In4GaP3As2 [Cm], neutral Ga-on-In antisite (site 1 of 4), 30-atom cell | DFT (PBEsol) | mean outward relaxation of the nearest neighbours around the defect -0.140 Å | maximum host-atom displacement 0.143 Å
GeBiSbTe₄ [No. 160], neutral Bi vacancy, 28-atom cell | rev-vdW-DF2 | mean outward relaxation of the nearest neighbours around the defect -0.065 Å | maximum host-atom displacement 0.307 Å
LiMgPt₄ [No. 174], neutral antisite Pt on the Mg sublattice, 36-atom cell | DFT (PBEsol) | mean outward relaxation of the nearest neighbours around the defect -0.020 Å | maximum host-atom displacement 0.105 Å
ordered In₀.₂₅Ga₀.₅Al₀.₂₅Sb [No. 25], neutral Sb vacancy (next to 2 Ga and 2 In), under -1.6% of biaxial strain in the (001) plane ({001} on the underlying tetragonal axes), 32-atom cell | DFT (PBEsol) | mean outward relaxation of the nearest neighbours around the defect -0.221 Å | maximum host-atom displacement 0.750 Å
ordered Cd₀.₂₅Mg₀.₂₅Zn₀.₅Se₀.₅Te₀.₅ [No. 35], neutral antisite Mg on the Zn sublattice, 32-atom cell | DFT (PBE) | mean outward relaxation of the nearest neighbours around the defect 0.090 Å | maximum host-atom displacement 0.105 Å
ordered Ga₀.₅Al₀.₅N [No. 156], neutral Ga vacancy, 36-atom cell | DFT (PBEsol) | mean outward relaxation of the nearest neighbours around the defect 0.157 Å | maximum host-atom displacement 0.175 Å
RuGe [No. 221], neutral antisite Ge on the Ru sublattice, 32-atom cell | DFT (r2SCAN) | mean outward relaxation of the nearest neighbours around the defect 0.075 Å | maximum host-atom displacement 0.075 Å
ordered CdS₀.₂₅Se₀.₂₅Te₀.₅ [No. 156], neutral Cd vacancy (next to 4 Te), 32-atom cell | DFT (PBE) | mean outward relaxation of the nearest neighbours around the defect -0.287 Å | maximum host-atom displacement 0.292 Å